Calculated properties

We ran r²SCAN on Ta3Nb3V2Ir8Ge8 (Pm) and found that its shear elastic modulus is 99 GPa and its elastic modulus is 260 GPa.

When V2IrCrCa4O12 (P-1, No. 2) is calculated with r2SCAN+U, the shear elastic modulus is 95 GPa and the elastic modulus is 245 GPa.